Ga on the Si site in Si₂CGe (P-4m2) (25% Ga) was studied in revPBE, where its electronic density of states near the Fermi level (within about 0.4 eV) equals 0.130 states/eV per atom.

Within DFT (PBEsol), Fe₄SrBaP₃Br₃ (Amm2) is found to have an electronic density of states near the Fermi level (within about 0.4 eV) of 0.652 states/eV per atom, a spin polarization P close to the Fermi level of -25.78 %, a largest on-site spin moment of 2.327 μ_B and an E_mix (ref. Ba₂Fe₄P₃Br₃ and Sr₂Fe₄P₃Br₃, both Amm2) of -13.52 meV/atom.

Within DFT (PBEsol), Ga substituting for Al (6-fold site) in Al3S4 (I41/amd) (1 in 12) is found to have an electronic density of states near the Fermi level (within about 0.4 eV) of 0.203 states/eV per atom.

RuTaN (P4/nmm) was studied in DFT (PBE), where its electronic density of states near the Fermi level (within about 0.4 eV) equals 0.690 states/eV per atom.